Compound & Functional & Result \\
\hline
impurity atom of carbon in the Ga$_{33}$In$_{3}$N$_{36}$ lattice & VASP (PBE+U) & trap energy E$_{T}$ − E$_{V}$ 0.7657 eV; capture barrier for holes 0.123 eV; decimal logarithm of the coefficient of hole capture -5.94 cm³/s; radiative electron capture coefficient 0.504 10⁻¹³ cm³/s \\
impurity atom of carbon in the Al$_{7}$Ga$_{29}$N$_{36}$ lattice & VASP (HSE06 on PBE+U geometries) & trap energy E$_{T}$ − E$_{V}$ 1.086 eV; emitted photon energy hν 2.16 eV; radiative electron capture coefficient 0.423 10⁻¹³ cm³/s \\
Be in 25 nm of Ga23In13N36 & VASP (PBE+U) & trap energy E$_{T}$ − E$_{V}$ 0.6656 eV; log10 of the Shockley–Read–Hall lifetime -7.52 s; log₁₀ of the internal quantum efficiency at a current density of 10 A/cm² 0.055 % \\
GaN with the C–Ge pair defect & VASP (PBE+U) & trap energy E$_{T}$ − E$_{V}$ 0.2696 eV; decimal logarithm of the coefficient of hole capture -6.42 cm³/s; temperature of the DLTS peak 128 K; emitted photon energy hν 2.67 eV \\
impurity atom of arsenic in the Al$_{6}$Ga$_{30}$N$_{36}$ lattice & VASP (PBE+U) & trap energy E$_{T}$ − E$_{V}$ 0.3157 eV; capture barrier for holes 0.00439 eV; temperature of the DLTS peak 150 K; radiative electron capture coefficient 7.18 10⁻¹³ cm³/s \\
Mg–As in Al22Ga14N36 & VASP (PBE+U) & trap energy E$_{T}$ − E$_{V}$ 1.398 eV; capture barrier for holes 0.792 eV; temperature of the DLTS peak 818 K; radiative electron capture coefficient 0.524 10⁻¹³ cm³/s \\
impurity atom of antimony in the GaN lattice & VASP (HSE06 on PBE+U geometries) & trap energy E$_{T}$ − E$_{V}$ 1.189 eV; decimal logarithm of the coefficient of hole capture -12.3 cm³/s; radiative electron capture coefficient 1.97 10⁻¹³ cm³/s \\
4 nm Al$_{1}$Ga$_{17}$In$_{18}$N$_{36}$ film with Ba–O defect complexes & HSE06 with charge correction, with the valence edge from PBE+U shifted to HSE06 & trap energy E$_{T}$ − E$_{V}$ 0.7113 eV \\
calcium in Ga$_{17}$In$_{19}$N$_{36}$ of thickness 30 nm & VASP (PBE+U) & trap energy E$_{T}$ − E$_{V}$ 0.4944 eV; log10 of the Shockley–Read–Hall lifetime -6.73 s; log₁₀ of the internal quantum efficiency at a current density of 10 A/cm² 1.72 % \\
impurity atom of carbon in the Al$_{12}$Ga$_{24}$N$_{36}$ lattice & VASP (HSE06 on PBE+U geometries) & trap energy E$_{T}$ − E$_{V}$ 1.220 eV; capture barrier for holes 0.322 eV; temperature of the DLTS peak 574 K; emitted photon energy hν 2.30 eV \\
Ca impurity in 200-nm-thick Ga$_{21}$In$_{15}$N$_{36}$ with a doping concentration of 4 × 10¹⁶ cm⁻³ & HSE06 with charge correction, band edges from PBE+U shifted to HSE06 & trap energy E$_{T}$ − E$_{V}$ 0.4775 eV \\
impurity atom of calcium in the AlN lattice & VASP (PBE+U) & trap energy E$_{T}$ − E$_{V}$ 1.197 eV; capture barrier for holes 0.219 eV; temperature of the DLTS peak 575 K \\
Sr–O in Al6Ga30N36 & VASP (HSE06 on PBE+U geometries) & trap energy E$_{T}$ − E$_{V}$ 0.6823 eV; decimal logarithm of the coefficient of hole capture -6.67 cm³/s; temperature of the DLTS peak 317 K; emitted photon energy hν 2.39 eV \\
film of Ga$_{20}$In$_{16}$N$_{36}$ with barium impurities (thickness = 400 nm, host doping = 1 × 10¹⁷/cm³) & HSE06 with charge correction, band edges from PBE+U corrected to HSE06 & trap energy E$_{T}$ − E$_{V}$ 1.100 eV \\
impurity atom of carbon in the Al$_{8}$Ga$_{28}$N$_{36}$ lattice & VASP (HSE06 on PBE+U geometries) & trap energy E$_{T}$ − E$_{V}$ 1.115 eV; capture barrier for holes 0.248 eV; temperature of the DLTS peak 511 K; emitted photon energy hν 2.19 eV \\
Mg–O in AlN & VASP (PBE+U) & trap energy E$_{T}$ − E$_{V}$ 0.1350 eV; decimal logarithm of the coefficient of hole capture -8.14 cm³/s; emitted photon energy hν 4.90 eV \\
impurity atom of carbon in the Al$_{11}$Ga$_{25}$N$_{36}$ lattice & VASP (PBE+U) & trap energy E$_{T}$ − E$_{V}$ 1.098 eV; temperature of the DLTS peak 511 K; emitted photon energy hν 2.39 eV; radiative electron capture coefficient 0.422 10⁻¹³ cm³/s \\
Al$_{6}$Ga$_{30}$N$_{36}$ with the Ca–O pair defect & VASP (PBE+U) & trap energy E$_{T}$ − E$_{V}$ 0.3561 eV; temperature of the DLTS peak 177 K; emitted photon energy hν 2.76 eV; radiative electron capture coefficient 1.42 10⁻¹³ cm³/s \\
impurity atom of mercury in the Al$_{9}$Ga$_{23}$In$_{4}$N$_{36}$ lattice & VASP (PBE) & trap energy E$_{T}$ − E$_{V}$ 0.4800 eV; capture barrier for holes 0.256 eV; temperature of the DLTS peak 261 K; emitted photon energy hν 2.62 eV \\
impurity atom of carbon in the Al$_{1}$Ga$_{35}$N$_{36}$ lattice & VASP (PBE+U) & trap energy E$_{T}$ − E$_{V}$ 0.9013 eV; capture barrier for holes 0.224 eV; decimal logarithm of the coefficient of hole capture -6.94 cm³/s; temperature of the DLTS peak 414 K \\
calcium in Ga$_{22}$In$_{14}$N$_{36}$ of thickness 6 nm & VASP (HSE06 on PBE+U geometries) & trap energy E$_{T}$ − E$_{V}$ 0.4943 eV; activation energy for electron capture 0.504 eV; log10 of the Shockley–Read–Hall lifetime -4.04 s; log₁₀ of the internal quantum efficiency at a current density of 10 A/cm² 1.90 % \\
Be in 10 nm of Al9Ga14In13N36 & VASP (HSE06 on PBE+U geometries) & trap energy E$_{T}$ − E$_{V}$ 0.8593 eV; log10 of the Shockley–Read–Hall lifetime -6.41 s; log₁₀ of the internal quantum efficiency at a current density of 10 A/cm² 1.87 % \\
calcium in Al$_{3}$Ga$_{25}$In$_{8}$N$_{36}$ of thickness 10 nm & HSE06 with charge correction, with the valence edge from PBE+U shifted to HSE06 & trap energy E$_{T}$ − E$_{V}$ 0.5811 eV \\
Al$_{8}$Ga$_{28}$N$_{36}$ with the Hg–As pair defect & VASP (PBE+U) & trap energy E$_{T}$ − E$_{V}$ 1.457 eV; temperature of the DLTS peak 1340 K; emitted photon energy hν 2.05 eV; radiative electron capture coefficient 0.280 10⁻¹³ cm³/s \\